Ga-doped ZnO (P63mc, 1.39% of Zn sites substituted, 5.9×10²⁰ cm⁻³), neutral dopants on a regular lattice, r2SCAN cell of the dopant-free crystal, SOC off
functional: LAK on r2SCAN geometries
remark: the same calculation in HSE06 missed its lab check
m_opt,∥c (undoped host, RBA, matched electron concentration): 0.389 m₀
Drude effective mass transverse to the c axis of the dopant-free host with the same number of electrons in rigid bands: 0.403 m₀

initially clean GaN(101̄0) with 3.0 nm⁻² of N replaced, each by 3 Cl, 0.99 nm² surface cell
functional: HSE06//r2SCAN+rVV10
remark: a rebuilt layer, which a real surface needn't reach
E_vac(modified) − E_vac(unmodified), each relative to the potential deep in the slab: 1.17 eV

gaseous MoCp(CO)2⁺, triplet, cation of: dicarbonyl(cyclopentadienyl)molybdenum
functional: ωB97X-D3(BJ)
remark: a ground state's spin is unsure
shortest Mo–C bond length (central atom to ligand): 2.062 Å
longest Mo–C distance from the central atom to a ligand: 2.332 Å
C–Mo–C valence angle: 91 deg
angle at Mo between C and the center of the Cp ring: 116 deg

amorphous oxide with a metal composition of In:Ga:Zn = 1:4:1, Ga atom (neighbours O at 1.84, 1.86 and 1.86 Å; nearest metal Ga at 2.90 Å; 1.81 Å from the defect) with the most spin in its sphere at an O vacancy (charge +1; the missing O was bonded to 1 In and 2 Ga; nearest metals Ga at 1.5 Å, Ga at 1.8 Å, In at 2.2 Å, Ga at 3.4 Å and In at 3.4 Å)
functional: r2SCAN meta-GGA
remark: a learned potential made the glass; this form is never the stable one in HSE06
s-projected atomic spin population (PAW sphere): 0.049 electrons
on-site p spin magnetisation within the PAW radius: 0.080 electrons
local d spin magnetization in the PAW sphere: 0.017 electrons

monoclinic hafnium dioxide, migration of the C interstitial, path: the lowest for long-range travel within one plane, charge -2
functional: DFT (PBEsol)
remark: a rival form or path lies close; not checked against measurements
lowest principal value of the migration dipole tensor, P_saddle − ⟨P_ground⟩ with the ground state averaged over its orientations (positive when it dilates the lattice): -4.9 eV
intermediate principal value of the saddle-point elastic dipole tensor relative to the orientation-averaged ground state (positive = expansive): 0.6 eV
largest eigenvalue of ΔPij = Pij(saddle) − ⟨Pij(ground state)⟩ averaged over orientations (positive for lattice expansion): 12.2 eV

wurtzite Al0.75Sc0.25N with Zn on 4.17% of the cation sites and Si on 4.17% of the cation sites, stress-free, one quasi-random Al32Sc12Si2Zn2N48 cell
functional: r2SCAN+rVV10
remark: the same calculation in HSE06 missed its lab check
calculated band gap (counting any defect levels): 3.31 eV

bare NiSi(010), in the setting Pnma, whose b is the shortest axis, C atom (in C6H18N3Si; bonded to 3 H and N; one of 6 alike) of reacted SiH(NMe2)3 (split into C6H18N3Si (on Si) and H (on Ni)), coverage 0.89 per nm²
functional: r2SCAN ΔSCF on r2SCAN+rVV10 geometries
remark: not checked against measurements; the thin slab distorts; the surface is metastable, as it has a lower form; other products may be lower; the hole is probably overscreened in this small cell
C 1s core-level shift (CLS) referenced to C with 3 H and one N as bonded neighbors in the free SiH(NMe2)3 molecule, corrected by adding the work function of the adsorbate-free surface: -0.39 eV
final-state (screening) part of the C 1s shift (relative to C bonded to 3 H and N in gaseous SiH(NMe2)3, after adding the adsorbate-free surface's work function): -2.12 eV

shorted metal-ferroelectric-metal structure of Pca2_1 ZrO₂(111) with N-terminated WN(0001) as top and bottom electrodes, 6 cation monolayers, single-domain state, abrupt contacts to NiAs-type WN strained onto the film, P defined relative to centrosymmetric cubic fluorite
functional: PBEsol on r2SCAN+rVV10 geometries
remark: the same calculation in r2SCAN+rVV10 missed its lab check; an electrode reconstructed; includes any change in the interface's bonding
electron barrier change ΔΦn upon polarization switching (away from the electrode minus toward it): 0.81 eV

Mg at the Σ11 (332)[11̄0] STGB in bcc Mo, one segregated atom for every 0.93 nm² of boundary
functional: r2SCAN meta-GGA
remark: not checked against measurements
free surface segregation energy E_seg (bulk Mo substitutional reference, most stable site on either fracture surface, exothermic negative): -1.87 eV

rock-salt magnesia, substitutional P impurity at the O site, charge 0, spin 1/2, about D3d symmetry, nucleus: Mg with 5 O at 1.95 to 2.18 Å and 1 P at 2.31 Å, 2.31 Å from the atom with the most spin, mean of 6 alike
functional: DD-PBE0 on HSE06 geometries
magnesium-25 quadrupole coupling constant eQV_zz/h: -11.6 MHz
net unpaired spin inside the atomic Voronoi polyhedron: 0.026 electrons

the reaction CCHCHCC* → CCHCHC* + C* on Ru(10-11)
functional: rev-vdW-DF2
C–C distance at the transition state (breaking bond): 1.83 Å
ν‡ (magnitude of the imaginary frequency, fixed slab): 357 cm^-1
net Bader charge of the adsorbate at the transition state: -1.46 e
ZPE correction to Ea,fwd: -0.07 eV

a-InZnO (In:Zn = 1:3), O atom (neighbours Zn at 1.96 Å (which has 3 O), Zn at 1.98 Å (4 O), Zn at 2.05 Å (4 O), Zn at 2.18 Å (4 O); 2.46 Å from the defect) at an O vacancy (charge +1; the missing O was bonded to 4 Zn; nearest metals Zn at 1.9 Å, Zn at 2.1 Å, Zn at 2.3 Å, Zn at 2.4 Å and Zn at 3.4 Å)
functional: r2SCAN meta-GGA
remark: a learned potential made the glass; the structure isn't a minimum in HSE06; it may ionize in a larger cell; this form is never the stable one in HSE06
s-projected atomic spin population (PAW sphere): 0.008 electrons
on-site p spin magnetisation within the PAW radius: 0.037 electrons

HfO₂ (polar orthorhombic Pca2₁) doped with Al on 6.25% of the cation sublattice and charge-balanced by vacancies on 1.56% of O sites, (001) layer under equibiaxial strain of -2%, one Hf₃₀Al₂O₆₃ special quasi-random cell, domain-wall-free switching through Pbcm with oxygen displaced across the cation layers
functional: DFT (PBEsol)
remark: the same calculation in r2SCAN+rVV10 missed its lab check; real films switch at far lower fields
ideal coercive field from the steepest point of the switching energy profile, forward: 17.8 MV/cm
backward intrinsic coercive field (maximum-slope estimate from the switching path): 14.9 MV/cm

adsorbed SiCl₂N(CH₃)₂ on Si–Ti-terminated C54-TiSi₂(131) (lattice constants ordered a < b < c)
functional: rev-vdW-DF2
remark: some starts fell apart, so it may be short-lived
shortest N–Ti bond length between adsorbate and surface: 2.22 Å
shortest Si–Ti bond length between adsorbate and surface: 2.60 Å
shortest Cl–Ti bond length between adsorbate and surface: 2.52 Å
longest C–N bond in the adsorbed species: 1.50 Å
N–Si bond distance in the adsorbate: 1.87 Å
longest Si–Cl bond in the adsorbed species: 2.38 Å

ZnF2(110), reaction Zn(NMe2)2* → Zn vacancy + Zn(NMe2)2(g) at a top Zn atom (originally bonded to 5 F), 1.65 nm² cell
functional: HSE06-D3(BJ)//r2SCAN+rVV10
remark: not checked against measurements; a state may be metastable
energy to desorb the etch product: 2.92 eV

gas-phase reaction B(NMe2)2(OiPr) → B(NMe2)2 + OiPr
functional: PBE0-D3(BJ)
r(B-O), leaving ligand, reactant geometry: 1.386 Å
total Mayer-Wiberg bond order to the leaving ligand: 1.03
relaxed force constant of the breaking bond: 524 N/m
atoms-in-molecules (AIM) charge on the leaving ligand in the reactant: -0.81 e
ΔE_elec for dissociation into unrelaxed fragments: 540 kJ mol⁻¹

low-density amorphous InGaZnO₄ (5.24 g/cm³), In atom (bonded to 5 O; 2.72 Å from the defect) at interstitial H (charge +1; as a hydroxyl; nearest metals In at 2.6 Å, In at 2.7 Å, Ga at 3.0 Å, Ga at 3.1 Å and Zn at 3.1 Å)
functional: LAK on r2SCAN geometries
remark: such values missed their lab check, which had only other elements; a learned potential made the glass
quadrupole coupling constant C_Q of ¹¹⁵In: -289 MHz

gas-phase reaction Zr(MeCp)(NMe2)3 → Zr(MeCp)H(NMe2)2 + MeN=CH2
functional: r2SCAN-D4//PBE0-D3(BJ)
remark: not checked against measurements; the saddle lies below the separated products
ΔH‡ (298 K), one step: 181.3 kJ mol⁻¹

O_i in amorphous Ga₂O₃, at a site where it rests at charge 0 as a peroxide ion, with O bonded to Ga at 1.93 Å, Ga at 1.95 Å, and O bonded to Ga at 1.93 Å
functional: DD-PBE0
remark: a learned potential made the glass; not checked against measurements, and a related check on crystals missed; one site in one model
(0/-2) thermodynamic transition level below the conduction band edge: 1.76 eV
(0/-2) thermodynamic transition level above the valence band edge: 3.20 eV

α-cristobalite SiO₂(101) slab bearing 4.9 NH₂ per square nanometer of surface, band of the wag of NH2 bonded to Hf and Si (the lower in wavenumber of 2 such; one mode per cell) at the reacting site after the step N-H* + HfCl4 → N-HfCl3* + HCl, cell area 1.6 nm²
functional: HSE06-D3(BJ)
remark: such values missed their lab check in r2SCAN+rVV10; one of several forms of this termination; the product may have lower forms
wave number (harmonic): 912 cm^-1

regular In–O bond near the a-SiO₂/a-InGaZnO₄ interface (model 2), 0.4 Å into the amorphous SiO2 from interface 1, total charge 0, reaction: among the atoms of In-O + HCl, a step that breaks In-O, In-O and In-O and forms In-O, In-O, In-Cl and Zn-O
functional: HISS + transition-state theory with a kT/h prefactor
remark: one path at one site in one model; a more direct path may be much lower; an end point may not be fully relaxed; may include a change elsewhere in the stack; more than one step, with one saddle converged; not checked against measurements
log10 of the forward rate per second (at 125 °C): 3.7
log10 of the forward rate per second (at 400 °C): 7.7

reaction Rh(cod)(Cp)* + H* → Rh(cod)* + CpH* on Rh(111) precovered with 5.1 H per nm², 1.57 nm² cell, cod: 1,5-cyclooctadiene
functional: harmonic transition-state theory on optB88-vdW//rev-vdW-DF2
remark: the same calculation in rev-vdW-DF2 missed its lab check on clean surfaces' barriers; the path may rise further; a lower path may have been missed; only an estimate, as no saddle converged; may be too fast, as any rise to the separated fragments isn't counted
log10 of the forward rate coefficient in s⁻¹ per surface site at 200 °C, for unit coverages of the reactants: 5.0
log10 of the forward rate coefficient in s⁻¹ per surface site at 300 °C, for unit coverages of the reactants: 6.4
log10 of the forward rate coefficient in s⁻¹ per surface site at 400 °C, for unit coverages of the reactants: 7.4

diamond (carbon), pair made of a vacancy and a substitutional B dopant, charge 0, spin 1/2, about Cs symmetry, nucleus: C with 4 C at 1.53 to 1.55 Å, 2.43 Å from the atom with the most spin, mean of 2 alike
functional: PBEsol on HSE06 geometries
remark: may be spin-contaminated
A_iso(¹³C): 21.2 MHz
b(¹³C) (where A∥ = a + 2b): 3.66 MHz
net unpaired spin inside the atomic Voronoi polyhedron: 0.028 electrons

MFM capacitor at V = 0 (film: Pca21 Hf₀.₅Zr₀.₅O₂ (001), both electrodes: Pt (111)), monodomain ordered-alloy ferroelectric 8 cation layers thick, fcc Pt constrained to its in-plane lattice, abrupt interfaces, polarization with respect to Fm-3m fluorite
functional: TASK on r2SCAN+rVV10 geometries
remark: not checked against measurements; the electrode is strained by up to 5.7%; an electrode reconstructed
Ez in the film (+z along the out-of-plane polarization): 0.8 MV/cm

the reaction Al(CH3CH(CH2)CH3)3Cl* → Al(CH3CH(CH2)CH3)2Cl* + CH3CH(CH2)CH3* on Al/Ir-terminated IrAl(110)
functional: harmonic transition-state theory on rev-vdW-DF2
remark: this method missed its lab check on barriers; a bond is so stretched that an adsorbate may be little more than its pieces; the path may not begin at the reactant's pose; DFT didn't follow the whole path
log10(k1/s⁻¹), forward step, T = 200 °C: 11.8
log10(k1/s⁻¹), forward step, T = 300 °C: 12.0
log10(k1/s⁻¹), forward step, T = 400 °C: 12.2

O vacancy with two H inside, in amorphous InGaZnO (cation ratio In:Ga:Zn = 2:3:1), site average
functional: HSE06 + transition-state theory with r2SCAN prefactors
remark: a learned potential made the glass; not checked against measurements; in r2SCAN it would probably ionise first at some sites
log10 of the hop rate (s⁻¹) for the lowest-barrier H jump between metal atoms, charge state 0, 100 °C: -2.4
log10 of the hop rate (s⁻¹) for the lowest-barrier H jump between metal atoms, charge state 0, 250 °C: 2.0
log10 of the hop rate (s⁻¹) for the lowest-barrier H jump between metal atoms, charge state 0, 400 °C: 4.4

a-InGaO (In:Ga = 1:5), O atom (neighbours Ga at 1.81 Å (which has 3 O), Ga at 1.89 Å (4 O), In at 2.36 Å (6 O); 2.26 Å from the defect) at an O vacancy (charge +1; the missing O was bonded to 3 Ga; nearest metals Ga at 1.7 Å, Ga at 1.9 Å, Ga at 2.3 Å, In at 3.5 Å and Ga at 3.7 Å)
functional: HSE06 on r2SCAN geometries
remark: not checked against measurements; a learned potential made the glass; this form is never the stable one in HSE06
¹⁷O a_iso: -32.4 MHz
oxygen-17 principal hyperfine parameter A of smallest magnitude: -15.4 MHz
intermediate-magnitude principal value of the ¹⁷O hyperfine tensor: -15.8 MHz
¹⁷O HFC tensor principal value of greatest magnitude: -66.2 MHz

the gas-phase dissociative ionization e⁻ + BMe(OiPr) → B(OiPr) + CH3⁺ + 2 e⁻
functional: B2GP-PLYP-D3(BJ)//ωB97X-D3(BJ)
remark: not checked against measurements
thermochemical threshold at 0 K: 12.16 eV

FE o-phase ZrO₂ (Pca2_1) containing substitutional Y (12.5% of cations, filling adjacent bc cation planes in turn) and compensating O vacancies (3.12% of O sites), zero external stress, Zr₂₈Y₄O₆₂ periodic cell, one domain, index 1 for the long axis and 3 for the polar axis, pointing along P relative to fluorite
functional: HSE06 hybrid DFT
remark: not checked against measurements; the polar phase is strongly distorted
stiffness coefficient C44: 62 GPa
stiffness coefficient C55: 56 GPa
stiffness coefficient C66: 87 GPa

gas-phase reaction Hacac → CH3C(OH)CHCO + CH3, Hacac: acetylacetone (enol)
functional: RPBE//PBE0-D3(BJ)
molar enthalpy of reaction at 298 K: 333.6 kJ mol⁻¹

Ir (Fm-3m), free-standing 2.31 nm thick (100) film, 12 atomic layers, 300 K, current along [001]
functional: PBEsol + non-self-consistent spin-orbit coupling on rescaled r2SCAN geometries
remark: not checked against measurements
ballistic conductance per unit width at E − EF = -0.2 eV: 44.8 G₀/nm
ballistic conductance per unit width at E − EF = -0.1 eV: 44.7 G₀/nm
ballistic conductance per unit width at E − EF = +0.1 eV: 46.5 G₀/nm
ballistic conductance per unit width at E − EF = +0.2 eV: 46.6 G₀/nm

hydroxyl-covered (0001) face of alpha-Al₂O₃ bearing 15.3 bridged OH groups per square nanometre, O atom (bonded to C and Al; accepting 2 H bonds from O) of intact adsorbed AlMe2(OiPr), surface coverage 0.73 nm⁻²
functional: r2SCAN+rVV10
bond length d(O-C): 1.42 Å
bond length d(O-Al): 1.78 Å
shortest H···acceptor distance among hydrogen bonds accepted from O: 1.65 Å
perpendicular height above the outermost heavy atom of the adsorbate-free substrate: 2.2 Å